Computed values

- Hf2IrCu (space group Fm-3m): DFT-r2SCAN (remark: without LO-TO splitting) maximum zone-center phonon frequency (no LO-TO splitting) 145 1/cm
- trigonal Hf<sub>2</sub>Sn<sub>3</sub>S<sub>10</sub> (space group No. 164): MACE-MPA-0+D3(BJ) (machine-learned potential) (remark: without LO-TO splitting) maximum zone-center phonon frequency (no LO-TO splitting) 351 1/cm
- orthorhombic Y<sub>2</sub>CuAg (space group No. 38): PET-OMat-S (machine-learned potential) (remark: without LO-TO splitting) maximum zone-center phonon frequency (no LO-TO splitting) 155 1/cm
- cubic NbNiCuAl (space group No. 216): DFT-PBEsol (remark: without LO-TO splitting) maximum zone-center phonon frequency (no LO-TO splitting) 289 1/cm
- cubic Cs₂NaAlCl₆ (space group Fm3̄m): DFT-PBEsol (remark: without LO-TO splitting) maximum zone-center phonon frequency (no LO-TO splitting) 340 1/cm
- trigonal Mg<sub>3</sub>Mn<sub>3</sub>Se<sub>4</sub>Te<sub>2</sub> (space group No. 156), +1% biaxial strain parallel to (0001): DFT-PBEsol (remark: not the ground state; without LO-TO splitting) maximum zone-center phonon frequency (no LO-TO splitting) 286 1/cm
- rhombohedral CsNO<sub>3</sub> (space group No. 160): DFT-PBEsol (remark: without LO-TO splitting) maximum zone-center phonon frequency (no LO-TO splitting) 1373 1/cm
- orthorhombic HfTiNiSi<sub>3</sub> (space group No. 38): DFT-r2SCAN (remark: without LO-TO splitting) maximum zone-center phonon frequency (no LO-TO splitting) 407 1/cm
- tetragonal FrLiHgS<sub>2</sub> (space group No. 119): DFT-PBEsol (remark: without LO-TO splitting) maximum zone-center phonon frequency (no LO-TO splitting) 300 1/cm
- MgCd4SSe4 (space group R3m): PET-OMAD-S (machine-learned potential) (remark: without LO-TO splitting) maximum zone-center phonon frequency (no LO-TO splitting) 300 1/cm
- cubic Tl<sub>2</sub>VF<sub>6</sub> (space group No. 225), +1.6% uniaxial strain parallel to [111]: DFT-PBEsol (remark: without LO-TO splitting) maximum zone-center phonon frequency (no LO-TO splitting) 580 1/cm
- monoclinic KHClI (space group No. 6), at 2 GPa: DFT-PBEsol (remark: without LO-TO splitting) maximum zone-center phonon frequency (no LO-TO splitting) 1194 1/cm
- trigonal ordered MgSe<sub>0.125</sub>Te<sub>0.875</sub> (space group No. 156): DFT-PBEsol (remark: without LO-TO splitting) maximum zone-center phonon frequency (no LO-TO splitting) 304 1/cm
- rhombohedral SrNiAuGa (space group No. 160): BEEF-vdW (remark: without LO-TO splitting) maximum zone-center phonon frequency (no LO-TO splitting) 187 1/cm
- tetragonal W<sub>2</sub>SO<sub>5</sub> (space group No. 99), +1.5% biaxial strain parallel to (110): DFT-HSE06 (remark: without LO-TO splitting) maximum zone-center phonon frequency (no LO-TO splitting) 1077 1/cm
- L12 Mn<sub>3</sub>Ge, +1% biaxial strain parallel to (001): DFT-r2SCAN (remark: without LO-TO splitting) maximum zone-center phonon frequency (no LO-TO splitting) 264 1/cm
- orthorhombic La<sub>2</sub>AlSi (space group No. 26): MACE-MPA-0 (machine-learned potential) (remark: without LO-TO splitting) maximum zone-center phonon frequency (no LO-TO splitting) 284 1/cm
- orthorhombic ordered Zr<sub>0.5</sub>Ti<sub>0.5</sub>SiO<sub>4</sub> (space group No. 71): DFT-PBEsol (remark: without LO-TO splitting) maximum zone-center phonon frequency (no LO-TO splitting) 859 1/cm
- tetragonal Sr<sub>2</sub>AlNbO<sub>6</sub> (space group No. 87): SevenNet-l3i5 (machine-learned potential) (remark: doubtful; without LO-TO splitting) maximum zone-center phonon frequency (no LO-TO splitting) 815 1/cm
- InAl3PSb3 (space group R3m), -3% uniaxial strain along [11-20]: optPBE-vdW (remark: without LO-TO splitting) maximum zone-center phonon frequency (no LO-TO splitting) 405 1/cm
- herzenbergite (SnS), +1.5% biaxial strain parallel to (001): DFT (LDA) (remark: without LO-TO splitting) maximum zone-center phonon frequency (no LO-TO splitting) 275 1/cm
- BaRh2As (space group R-3m): DFT-HSE06 (remark: without LO-TO splitting) maximum zone-center phonon frequency (no LO-TO splitting) 219 1/cm
- KNaHgTe2 (space group I-4m2): WC (remark: without LO-TO splitting) maximum zone-center phonon frequency (no LO-TO splitting) 213 1/cm
- tetragonal Lu<sub>2</sub>SbO<sub>2</sub> (space group No. 139): DFT-PBEsol (remark: without LO-TO splitting) maximum zone-center phonon frequency (no LO-TO splitting) 575 1/cm